{"formula": "YSc2Al3N6", "sg": "P-3m1", "xc": "rMS-RPBEl", "hole mass (harmonic mean over directions) [m_e]": 0.429}
{"formula": "Mg2ZnCd3Se4Te2", "sg": "P1", "xc": "PET-OMAD-S (machine-learned potential)", "energy of formation [eV/atom]": -0.70}
{"formula": "ScClBr2", "sg": "C2/m", "xc": "HSE06+D3", "density [g/cm³]": 3.243, "mean distance to the nearest neighbour [Å]": 2.571, "lattice constant a [Å]": 6.712, "lattice constant b [Å]": 11.31, "lattice constant c [Å]": 6.826, "β of the conventional cell [°]": 108.3}
{"formula": "Zr2PdCu", "sg": "P4/mmm", "xc": "GGA-PBEsol", "bulk modulus [GPa]": 142}
{"formula": "AgNiP", "sg": "P4/nmm", "xc": "r²SCAN", "density [g/cm³]": 7.633, "mean distance to the nearest neighbour [Å]": 2.356, "lattice constant a [Å]": 3.800, "lattice constant c [Å]": 5.953, "mean distance from the Ag site to its 9 nearest neighbours [Å]": 2.831}
{"formula": "MnPtF6", "sg": "R-3", "case": "uniaxial strain ε = +1% along [11-20]", "xc": "r²SCAN", "highest zone-centre vibration of the computed cell [cm⁻¹]": 587.7, "largest spin moment on one atom [μB]": 4.249, "energy relative to the unstrained cell [meV/atom]": 0.103, "uniaxial stress, positive in tension [GPa]": 0.265}
{"formula": "RbBe4As3", "sg": "P4/mmm", "xc": "GGA-PBEsol", "elastic Debye temperature [K]": 364.9}
{"formula": "Li2LuAlO4", "sg": "I-42m", "xc": "HSE", "calculated smallest direct gap [eV]": 6.678}
{"formula": "Ni2SnSb", "sg": "P-6m2", "xc": "GGA-PBEsol", "remark": "without LO-TO splitting", "top optical phonon [cm-1]": 273}
{"formula": "Sr2AlNbO6", "sg": "I4/m", "case": "under uniaxial strain of +2.4% in the [110] direction, other dimensions fixed", "xc": "GGA-PBEsol", "remark": "without LO-TO splitting", "top optical phonon [cm-1]": 815}
{"formula": "Hf2Ti2CN3", "sg": "P3m1", "xc": "HISS", "calculated band gap [eV]": 0.00}
{"formula": "YPt2Si2", "sg": "I4/mmm", "xc": "r2SCAN+rVV10", "energy of formation [eV/atom]": -1.10}